DFT results

formula	symmetry	case	theory	remark	result
monoclinic HfO2	P2_1/c, no. 14	Co_Hf, charge -2, spin 3/2, about C1 symmetry, nucleus: O with 2 Hf at 1.98 to 2.00 Å and 1 Co at 2.16 Å, 2.16 Å from the atom with the most spin	HSE06	-	¹⁷O hyperfine coupling (Axx + Ayy + Azz)/3 -10.1 MHz; anisotropic ¹⁷O hyperfine coupling constant b (A∥ = a + 2b) -2.65 MHz; ¹⁷O nuclear quadrupole coupling e²Qq/h -0.48 MHz; EFG asymmetry parameter η 0.77; N↑ − N↓ in the atom's Voronoi cell 0.039 electrons; site-projected net spin of s character (PAW sphere) 0.004 electrons
quartz (O2Si)	P3_221, no. 154	O_i, charge -1, spin 1/2, about C1 symmetry, nucleus: O with 2 Si at 1.59 to 1.62 Å, 4.45 Å from the atom with the most spin	DD-PBE0 on HSE06 geometries	-	¹⁷O hyperfine coupling (Axx + Ayy + Azz)/3 -7.63 MHz; anisotropic ¹⁷O hyperfine coupling constant b (A∥ = a + 2b) -1.90 MHz; ¹⁷O nuclear quadrupole coupling e²Qq/h -6.03 MHz; N↑ − N↓ in the atom's Voronoi cell 0.010 electrons
α-Al2O3	R-3c, no. 167	Ge_Al, charge -2, spin 1/2, about C3 symmetry, nucleus: O with 3 Al at 1.78 to 1.86 Å, 2.73 Å from the atom with the most spin, mean of 3 alike	DD-PBE0 on HSE06 geometries	this charge is never the stable one	¹⁷O hyperfine coupling (Axx + Ayy + Azz)/3 -34.7 MHz; anisotropic ¹⁷O hyperfine coupling constant b (A∥ = a + 2b) -4.64 MHz; ¹⁷O nuclear quadrupole coupling e²Qq/h 3.39 MHz; N↑ − N↓ in the atom's Voronoi cell 0.042 electrons
InGaZnO4	P2/m	Fe on Ga's site, Ga and Zn ordered in rows, charge 0, spin 5/2, about Cs symmetry, nucleus: O with 1 Ga at 1.87 Å, 2 Zn at 1.98 Å and 1 Fe at 2.17 Å, 2.17 Å from the atom with the most spin	HSE06	-	¹⁷O hyperfine coupling (Axx + Ayy + Azz)/3 -7.42 MHz; anisotropic ¹⁷O hyperfine coupling constant b (A∥ = a + 2b) -2.79 MHz; N↑ − N↓ in the atom's Voronoi cell 0.066 electrons; site-projected net spin of s character (PAW sphere) 0.005 electrons; l = 1 component of the spin population in the atom's PAW sphere 0.054 electrons
bixbyite In2O3	-	Si_In-O_i, charge 0, spin 1/2, on the In site with 6 O at a mean 2.19 Å, about C1 symmetry, nucleus: O with 4 In at 2.14 to 2.28 Å, 2.6 Å from the atom with the most spin	r2SCAN on HSE06 geometries	this charge is never the stable one; in a test radical the isotropic part was over 25% off the all-electron value	¹⁷O hyperfine coupling (Axx + Ayy + Azz)/3 -10.2 MHz; anisotropic ¹⁷O hyperfine coupling constant b (A∥ = a + 2b) -6.26 MHz
β-Ga2O3	C2/m, no. 12	V_Ga, charge -2, spin 1/2, on the Ga site with 4 O at a mean 1.84 Å, about Cs symmetry, nucleus: O with 2 Ga at 1.98 Å, with the most spin	HSE06	the state is in doubt	¹⁷O hyperfine coupling (Axx + Ayy + Azz)/3 -46.3 MHz; anisotropic ¹⁷O hyperfine coupling constant b (A∥ = a + 2b) -135 MHz; ¹⁷O nuclear quadrupole coupling e²Qq/h -14.7 MHz; EFG asymmetry parameter η 0.30; N↑ − N↓ in the atom's Voronoi cell 0.933 electrons; site-projected net spin of s character (PAW sphere) 0.013 electrons
anatase (O2Ti)	-	Fe_Ti, charge -1, spin 5/2, about D2d symmetry, nucleus: O with 2 Ti at 1.90 to 1.91 Å and 1 Fe at 2.04 Å, 2.04 Å from the atom with the most spin, mean of 2 alike	DD-PBE0 on HSE06 geometries	-	¹⁷O hyperfine coupling (Axx + Ayy + Azz)/3 -10.4 MHz; anisotropic ¹⁷O hyperfine coupling constant b (A∥ = a + 2b) -2.61 MHz; ¹⁷O nuclear quadrupole coupling e²Qq/h 1.37 MHz; N↑ − N↓ in the atom's Voronoi cell 0.117 electrons
monoclinic ZrO2	P21/c	vacancy of Zr, charge -3, spin 1/2, about C1 symmetry, nucleus: O with 2 Zr at 2.06 to 2.12 Å and 1 O at 2.20 Å, with the most spin	r2SCAN on HSE06 geometries	this charge is never the stable one; in a test radical the isotropic part was over 25% off the all-electron value	¹⁷O hyperfine coupling (Axx + Ayy + Azz)/3 -88.5 MHz; anisotropic ¹⁷O hyperfine coupling constant b (A∥ = a + 2b) -116 MHz
wurtzite ZnO	P63mc	Mn on Zn's site, charge +1, spin 2, about Cs symmetry, nucleus: O with 1 Mn at 1.90 Å and 3 Zn at 2.02 to 2.07 Å, 1.9 Å from the atom with the most spin	HSE06	-	¹⁷O hyperfine coupling (Axx + Ayy + Azz)/3 -5.87 MHz; anisotropic ¹⁷O hyperfine coupling constant b (A∥ = a + 2b) 2.66 MHz; ¹⁷O nuclear quadrupole coupling e²Qq/h -2.05 MHz; EFG asymmetry parameter η 0.18; N↑ − N↓ in the atom's Voronoi cell 0.042 electrons; site-projected net spin of s character (PAW sphere) 0.002 electrons
HfSiO4	I41/amd	vacancy of Si, charge -3, spin 1/2, about Cs symmetry, nucleus: O with 1 Si at 1.62 Å and 2 Hf at 2.26 Å, 2.22 Å from the atom with the most spin	PBEsol on HSE06 geometries	this charge is never the stable one	¹⁷O hyperfine coupling (Axx + Ayy + Azz)/3 -72.4 MHz; anisotropic ¹⁷O hyperfine coupling constant b (A∥ = a + 2b) -15.9 MHz; ¹⁷O nuclear quadrupole coupling e²Qq/h -3.96 MHz; N↑ − N↓ in the atom's Voronoi cell 0.101 electrons
MgO	-	P_O, charge +1, spin 1, about D3d symmetry, nucleus: O with 6 Mg at 2.09 to 2.12 Å, 3.04 Å from the atom with the most spin, mean of 6 alike	DD-PBE0 on HSE06 geometries	-	¹⁷O hyperfine coupling (Axx + Ayy + Azz)/3 -1.60 MHz; anisotropic ¹⁷O hyperfine coupling constant b (A∥ = a + 2b) -1.47 MHz; ¹⁷O nuclear quadrupole coupling e²Qq/h -0.76 MHz; N↑ − N↓ in the atom's Voronoi cell 0.014 electrons